Simulation summary

1. YPd4Ga2 (space group P42/mnm): DFT (r2SCAN) perceptual lightness L* 81, a* coordinate in CIELAB color space -1, CIELAB b* 4, C* 4